Simulation summary

AlFI3 adsorbed at the Al-terminated γ-TiAl(110) surface
functional: optB88-vdW//rev-vdW-DF2
remark: the same calculation in rev-vdW-DF2 missed its lab check
reaction energy to form it from solid aluminum and gaseous HF, HI and H2: -6.64 eV

SiClOC(CH3)(CHC(CH3)(O)) on a PtSi(011) surface with an outermost Si layer (Miller indices for b < a < c)
functional: optB88-vdW//rev-vdW-DF2
remark: the same calculation in rev-vdW-DF2 missed its lab check
formation energy w.r.t. CH4(g), H2O(g), SiH4(g), HCl(g) and H2(g): 1.27 eV